Calculated properties

Formula, Space group, System, Theory, Result
AgInH2O2, Amm2, -, rev-vdW-DF2, ΔHf -0.61 eV per atom
W2CrAlN2, P4mm, -1.5% biaxial strain in the (001) plane, PBE, "density of states within about 0.2 eV of the Fermi energy 0.616 states/eV per atom; elastic strain energy 7.339 meV atom⁻¹; average in-plane normal stress (+ tensile, − compressive) -6.635 GPa"